| Crystal | Case | Functional | Remark | Quadrupole coupling eQVzz/h of ⁷⁵As [MHz] | Field-gradient asymmetry η |
|---|---|---|---|---|---|
| cubic GaAs | vacancy-S pair (VGa–SAs), charge -1, spin 1/2, about Cs symmetry, nucleus: As with 4 Ga at 2.45 to 2.47 Å, 4.17 Å from the atom with the most spin, mean of 2 alike | hybrid DFT (HSE06) | rough, as it's sensitive to the k-mesh | 9.84 | 0.07 |